Computed values

Crystal; Symmetry; Method; B_0 [GPa]; measured
Rh₂CoSe₄; C2/m, No. 12; r2SCAN meta-GGA; 84; -
Al₄ScCa; F4̄3m, No. 216; r2SCAN meta-GGA; 76; -
C7H14Br2O3; Pmn21; r2SCAN+rVV10; 10; -
Ca2Au2In; P4/mbm; r2SCAN meta-GGA; 56; -
HfY₂CaP₄; P2/m, No. 10; r2SCAN meta-GGA; 91; -
SnRh₂Zr₂; P4/mbm, No. 127; r2SCAN meta-GGA; 158; -
NbAuS₃; P2₁/m, No. 11; r2SCAN+rVV10; 51; -
Mn₃ZnN₂; P6₃/mmc, No. 194; r2SCAN meta-GGA; 118; -
VZnMg₁₄O₁₆; P4/mmm, No. 123; r2SCAN+U; 170; -
Zn₁₂Sc; I4/mmm, No. 139; r2SCAN meta-GGA; 98; -
In₂SrBa₂Sb₄; C2/m, No. 12; r2SCAN+rVV10; 34; -
AlGa₁₂Zn₃; P1̄, No. 2; r2SCAN meta-GGA; 63; -
(C₈H₁₄N₂)Cl₂; P1̄, No. 2; r2SCAN+rVV10; 16; -
AlMn₃; Pmmm, No. 47; r2SCAN meta-GGA; 84; -
ZnMg₄Y₅; P4/mmm, No. 123; r2SCAN meta-GGA; 47; -
GaAu₆Pd; I4/mmm, No. 139; r2SCAN meta-GGA; 149; -
In₅Rh₄Ru; P4/mmm, No. 123; r2SCAN meta-GGA; 174; -
Ti₂ZrO₆; Cm, No. 8; r2SCAN meta-GGA; 177; -
γ-MnO2; C2/m; r2SCAN+U; 184; MnO2 (phase not stated): bulk modulus 340 GPa (polycrystal, adiabatic, Birch-Murnaghan fit, initial density 4.31 g/cm3, shock-wave Hugoniot)
Ag₂CuMg₄; R3̄m, No. 166; r2SCAN meta-GGA; 58; -
Sr2PtAgN; P4/mmm; r2SCAN meta-GGA; 68; -
Co₂FeSc; R3̄m, No. 166; r2SCAN meta-GGA; 146; -
ZnSr₂Sb₂; Cmc2₁, No. 36; r2SCAN+rVV10; 38; -
marcasite-type NaO₂; -; r2SCAN meta-GGA; 36; -
Mg2CdSeS2; Cmc21; r2SCAN+rVV10; 58; -
Pt5ZnAl2; Cmmm; r2SCAN meta-GGA; 224; -
SrGeOS₂; P2₁2₁2₁, No. 19; r2SCAN meta-GGA; 31; -
In₃Cu₂Ti₃; P6̄2m, No. 189; r2SCAN meta-GGA; 111; -
Ti5Sn3O; P63/mcm; r2SCAN meta-GGA; 129; -
Ga₅Mn₂; P4/mbm, No. 127; r2SCAN meta-GGA; 86; -
Co2Ni; I4/mmm; r2SCAN meta-GGA; 213; -
hexagonal RuZrAs; -; r2SCAN meta-GGA; 201; -